Computed values

compound & symmetry & system & method & remark & energy of formation [eV per atom] \\
\hline
CsSrICl$_2$ & P4mm, tetragonal & - & PET-OMat-S+D3(BJ) (machine-learned potential) & - & -2.37 \\
LiAg2 & P-3m1 & - & DFT-PBE & - & -0.13 \\
GeScSbSe$_4$ & R3m, rhombohedral & nanosheet, 1-layer & vdW-DF-cx & - & -0.45 \\
La3LuZr4O14 & R-3m & - & DFT-PBE & doubtful: it includes the strain energy of another functional's geometry & -3.47 \\
Sc2Pt3Si2 & Pbam & - & optB88-vdW & doubtful: it includes the strain energy of another functional's geometry & -1.14 \\
Bi$_2$Br$_3$I$_3$ & Cm, monoclinic & nanosheet, 1-layer & MACE-MPA-0+D3(BJ) (machine-learned potential) & - & -0.88 \\
BiSbSTe2 & R3m & sheet, 1 layer & PBE+D3(BJ) & - & -0.19 \\
CuAg$_3$O$_2$ & R-3m, rhombohedral & - & DFT-PBE & - & -0.19 \\